Crystal  Space group  Case  Theory  Remark  Result
wurtzite-structure ZnO with 4.17% of its cation sites occupied by Cd  -  stress-free, one quasi-random Zn46Cd2O48 cell  r²SCAN+rVV10  -  density (ρ) 5.835 g/cm3; effective polar phonon frequency perpendicular to the c axis 402 cm-1; effective polar phonon frequency along c 380 cm-1
diamond-cubic Ge  Fd-3m  vacancy of Ge next to a vacancy of Ge, at the measured lattice, charge -1, spin 1/2, about Cs symmetry, nucleus: Ge with 3 Ge at 2.47 to 2.54 Å, 4.49 Å from the atom with the most spin, mean of 2 alike  DD-PBE0 on HSE06 geometries  this charge is never the stable one; may be spin-contaminated  ∫(ρ↑ − ρ↓) dV over the atom's Voronoi cell 0.070 electrons
gas-phase reaction [GaMe2(OMe)]2 → 2 GaMe2(OMe)  -  -  a collision-limit estimate on ωB97M(2)//PBE0-D3(BJ)  not checked against measurements  upper limit of log10 k∞ (k∞ in s⁻¹) at 200 °C -0.6; upper limit of log10 k∞ (k∞ in s⁻¹) at 300 °C 2.9; upper limit of log10 k∞ (k∞ in s⁻¹) at 400 °C 5.4
Ni2TiSn  Fm-3m  r2SCAN structure  DFT-r2SCAN  the lattice has imaginary phonons at 295 K in one or more functionals  ρ₀λ figure of merit in the constant-mean-free-path approximation 12.9 ×10⁻¹⁶ Ω m²
the gas-phase dissociative ionization e⁻ + GaH2I → GaHI⁺ + H + 2 e⁻  -  -  PBE0-D3(BJ)//ωB97X-D3(BJ)  not checked against measurements  0 K thermochemical threshold energy 10.32 eV
gaseous Hf(OMe)4  -  name: tetramethoxohafnium  PBE0-D3(BJ)//ωB97X-D3(BJ)  not checked against measurements  vertical ionization energy 9.04 eV; IP_ad 8.94 eV
bare Mo(110)  -  C atom (bonded to 3 H and N, and to Mo of the surface) of intact adsorbed Ta(NMe2)5, coverage 0.89 per nm²  PBEsol ΔSCF on r²SCAN+rVV10 geometries  its lab check passed, but had no case like this; partly dissociated, with a bond stretched by over 18%; at best metastable, as a reacted form is lower  C 1s binding energy (referenced to the Fermi level, calibrated to one measured line) 285.39 eV
elementary step CH3CH* + * → CH3* + CH* on Si-terminated TaSi2(10-12)  -  -  optB88-vdW//rev-vdW-DF2  the same calculation in rev-vdW-DF2 missed its lab check  forward activation barrier from the adsorbed reactant 1.70 eV
low-density amorphous InGaZnO4 (4.75 g/cm³)  -  Ga atom (bonded to 5 O; 3.35 Å from the defect) at an O vacancy holding one H (charge +1; as H on metal; the missing O was bonded to 1 In, 1 Ga and 2 Zn; nearest metals Zn at 1.7 Å, Zn at 1.9 Å, Ga at 2.2 Å, In at 2.5 Å and Zn at 3.1 Å)  DFT-r2SCAN  not checked against measurements; a learned potential made the glass; without the cell's charged background, about 0.2 eV higher per unit of positive charge; with the core hole its sign may differ  ΔE_B(Ga 1s, initial state) with respect to the pristine-film Ga average -0.06 eV; initial-state chemical shift of the Ga 1s XPS binding energy from the same atom's defect-free value 0.05 eV
surface dissociation step CH3C* + * → CH2C* + H* on Al/Rh-terminated RhAl(110)  -  -  harmonic transition-state theory on optB88-vdW//rev-vdW-DF2  the same calculation in rev-vdW-DF2 missed its lab check on barriers  log10 k_f(200 °C) in s⁻¹ 6.1; log10 k_f(300 °C) in s⁻¹ 7.1; log10 k_f(400 °C) in s⁻¹ 7.8; log10 of the reverse reaction rate per site in s⁻¹ at unit coverages and 300 °C 6.9
W  Im-3m  W-site Mn at the energy barrier top for 1/2[1-11] shear on (110)  DFT-r2SCAN  -  magnetic moment of Mn at the site nearest the fault plane 3.22 Bohr magnetons; local magnetic moment on Mn in the bulk-like region away from the fault 3.10 Bohr magnetons
HNMe2 adsorbed on α-cristobalite SiO2(101) with 4.9 single silanols per nm²  -  coverage 0.61 per nm², intact  r²SCAN+rVV10  -  minimum H-bond length, surface O-H···N (H···acceptor distance) 1.49 Å; largest C-N bond length change, adsorbed minus free molecule 0.012 Å